Calculated properties

Q: What does DD-PBE0 on r2SCAN geometries give for an excess Ir atom in non-crystalline Na2Si2O5 (+3 charge state, Fermi level at the middle of the gap, averaged over supercells using the most stable site in each) (remark: not checked against measurements; a learned potential made the glass)?
A: The formation energy with μ_Ir set to the energy of an isolated Ir atom is -3.08 eV.

Task: estimate the r2SCAN result for a P interstitial defect (P_i) in Ni2 Si1 (space group Pnma, orthorhombic) (most stable site, P takes a site of Si and pushes that atom out, P next to 9 Ni, host Ni/Si displaced off the lattice sites, P taken from PH3 with release of H2) (remark: not checked against measurements; the lowest interstitial has a host atom off its site, which may take a high barrier to reach; in the undisturbed crystal it would dissolve less, bind to vacancies more strongly and perhaps move faster).
Answer: solution energy E_sol excluding zero-point energy 3.31 eV and heat of solution with zero-point correction 3.14 eV

Q: What does optB86b-vdW on r2SCAN geometries give for Ru replacing Al (Ru_Al) in Al3 Ni2 (space group P-3m1, trigonal) (most stable of the symmetry-inequivalent sites) (remark: not checked against measurements)?
A: The Ru impurity formation energy, referenced to bulk Ru and bulk Al is 2.04 eV.

Task: estimate the r2SCAN+rVV10 on rescaled r2SCAN geometries result for N bound to the O vacancy in Ir1 O2 (space group P4_2/mnm, tetragonal) (N with 3 Ir and 1 O neighbors, incl. vacancy formation, μ_N from NH3 with H2 released, μ_O from pure O) (remark: not checked against measurements).
Answer: solution energy E_sol excluding zero-point energy 2.92 eV and impurity solution energy after r2SCAN zero-point correction 2.53 eV

Q: What does DD-PBE0 on r2SCAN geometries give for the Ag interstitial defect in hydrogenated amorphous silicon nitride with excess Si (SiN:H, 13 at.% H) (+1 charge state, Fermi level at the middle of the gap, averaged over supercells using the most stable site in each) (remark: not checked against measurements; the glass is a bond-switching model)?
A: The formation energy with μ_Ag set to the energy of an isolated Ag atom is -0.63 eV.

Q: What does r2SCAN give for a C interstitial defect (C_i) in Rh1 Si1 (space group Pnma, orthorhombic) (ground-state site, C next to 3 Si and 2 Rh, Si displaced from lattice positions, C reference: diamond) (remark: not checked against measurements)?
A: The solution energy E_sol excluding zero-point energy is 3.22 eV.

Q: What does RPBE on r2SCAN geometries give for Co on Mo's site in MoSi2 (space group I4/mmm) (rich limits set by the pure elements or spontaneous vacancies, ignoring other compounds) (remark: not checked against measurements; may not be converged with the cell's size)?
A: The Co impurity formation energy in the Mo-rich limit, referenced to bulk Co is 1.77 eV and the Co impurity formation energy in the Si-rich limit, referenced to bulk Co is 0.39 eV.

Q: What does r2SCAN+rVV10 give for one H2 molecule in amorphous ZnSnO3 (at one cell's lowest site, centred 2.32 Å from the nearest atom of the undisturbed glass, closest contact H to O 2.23 Å) (remark: not checked against measurements; a learned potential made the glass; for the intact gas, which may also react with the glass)?
A: The E_sol (vs. free gas, < 0 if bound) is 0.26 eV and the zero-point energy correction to the solution energy is 0.15 eV.

Task: estimate the optB86b-vdW on r2SCAN geometries result for Pt replacing Ti (Pt_Ti) in Al1 C1 Ti2 (space group P6_3/mmc, hexagonal) (remark: not checked against measurements).
Answer: Pt impurity formation energy, referenced to bulk Pt and bulk Ti 1.62 eV

Task: estimate the PBEsol on r2SCAN geometries result for Bi on Mo's site in Mo2C (space group Pbcn) (rich limits set by the pure elements or spontaneous vacancies, ignoring other compounds) (remark: not checked against measurements).
Answer: Bi impurity formation energy in the Mo-rich limit, referenced to bulk Bi 5.27 eV and Bi impurity formation energy in the C-rich limit, referenced to bulk Bi 4.96 eV

Q: What does r2SCAN on r2SCAN+rVV10 geometries give for one triplet O2 molecule in amorphous Al3O3N (at one cell's lowest site, centred 1.72 Å from the nearest atom of the undisturbed glass, closest contact O to Al 1.98 Å) (remark: not checked against measurements; a learned potential made the glass; bonds of the glass change; the search can miss sites where the gas takes an electron or reacts; the gas is partly an ion, which semilocal DFT favours; some of the gas's spin passes to the glass)?
A: The E_sol (vs. free gas, < 0 if bound) is 2.09 eV.

Task: estimate the r2SCAN result for an excess K atom in non-crystalline TiN (relaxation started from the biggest holes in the network, averaged over sites) (remark: not checked against measurements; a learned potential made the glass; the glass settled further at some sites; an estimate, as the glass settled further at some sites).
Answer: solution energy relative to bulk K 2.75 eV